Calculations on Heusler LuPd2In [Fm-3m] with PBEsol with the coupling to phonons yield a Sommerfeld coefficient of 6.29 mJ/(mol K²). Calculations on K4CdP2 (potassium cadmium phosphide) [R-3m] with an independent-particle absorption spectrum (r2SCAN+rVV10, shifted to HSE06's gap) (remark: by direct transitions alone, 0.69 eV above the indirect gap) yield a photon energy at which the absorption coefficient reaches 1 μm⁻¹ of 2.22 eV. With r2SCAN+rVV10, we obtain for potassium tetrafluoroborate (KBF4) [I4_1/amd] a crystal density of 2.42 g cm⁻³, a formation energy with respect to competing phases of 41 meV atom⁻¹ and a cohesive energy (E_coh) of 5.04 eV/atom. Experiment gives KBF4 (avogadrite, Pnma) a density of 2.5 g/cm³. With linear response in PBEsol, we obtain for the Ra-Pd-Pt-Hg compound Ra3Pd2PtHg3 [P-62m] an electron-phonon interaction constant λ of 0.34.